Simulation summary

Task: estimate the GGA-PBEsol result for the (010) surface of Y2PdGa2 (space group C2/m) (8.6 Å film).
Answer: density of states within about 0.2 eV of the Fermi energy 0.873 states/eV per atom

Task: estimate the GGA-PBEsol result for Au4Ag3 (space group Immm).
Answer: bulk modulus 151 GPa